Computed values

| compound | symmetry | case | theory | D(E) averaged from about 0.2 eV below to about 0.2 eV above EF [states/eV per atom] |
|---|---|---|---|---|
| RhNiAl2 (110) | Fm-3m | 16.6 Å slab | HSE06 hybrid DFT | 0.397 |
| Cu7Zn2 | - | (10-10) film, about 12 Å thick, with Ag for the outermost Cu | r2SCAN meta-GGA | 0.338 |
| Ba2CaBiO6 (11-20) | R-3 | 12.3 Å slab | r2SCAN+D3(BJ) | 1.018 |
| Sn3Se4 | C2/m | - | TM | 0.402 |